Simulation summary

substitutional Mg on the W site in amorphous W50Si20N30, arithmetic mean over sites by RPBE on r2SCAN geometries (remark: not checked against measurements; a learned potential made the glass; only 2 sites gave a value; sites were chosen for an easy hop of the host's atom) => E_bind to an adjacent W vacancy (> 0 for attraction) 0.31 eV, activation energy offset from tungsten self-diffusion by vacancy hopping (migration energy difference minus vacancy binding energy) -1.79 eV